compound  symmetry  method  result
beta-magnesium silver antimonide  -  HSE06 + spin-orbit coupling  intrinsic electron or hole concentration at 300 K 4.8e+20 cm^-3; intrinsic electron or hole concentration at 600 K 4.9e+20 cm^-3; intrinsic electron or hole concentration at 900 K 5.2e+20 cm^-3
arsenic triselenide (As2Se3)  C2/m  r2SCAN and r2SCAN+rVV10  highest polar longitudinal optical phonon frequency 255 cm-1
Mg4CdTe5  P3m1  r2SCAN+rVV10  mass-specific isochoric heat capacity at 298 K 0.278 J/g·K
rubidium chlorochromate (RbCrO3Cl)  P21/c  DFT-r2SCAN  electron Fröhlich coupling constant 15.6; hole polaron coupling constant (Froehlich alpha) 18.0; average longitudinal optical (LO) phonon energy 20 meV